| Formula | Symmetry | Method | Computed energy gap [eV] | expt. |
|---|---|---|---|---|
| Zr3O | P6322 | r2SCAN meta-GGA | 0.0 | - |
| Tl₃NbO₄ | #44 | HSE06 hybrid DFT | 3.4 | - |
| Ta₂O₃BrCl₃ | #8 | HSE06 hybrid DFT | 3.3 | - |
| Hg₂BrF₃ | #8 | HSE06+D3 | 2.8 | - |
| Hf₆ZnSb₂ | #189 | r2SCAN meta-GGA | 0.0 | - |
| CdGeSeBr₂ | #63 | r2SCAN meta-GGA | 2.4 | - |
| Li₃Zn₃PTe₃ | #36 | HSE06 hybrid DFT | 2.1 | - |
| WO₂F₂ | #63 | HSE06 hybrid DFT | 4.2 | - |
| CaScNi₂As₂ | #194 | r2SCAN meta-GGA | 0.0 | - |
| CuTe₂I | #14 | HSE06 hybrid DFT | 1.5 | optical gap 1.2 eV (single crystal, 298 K, spectral reflectance) |
| triclinic Mg₂B₂O₅ | - | HSE06 hybrid DFT | 7.2 | - |
| RhSBr | #59 | HSE06 hybrid DFT | 0.8 | - |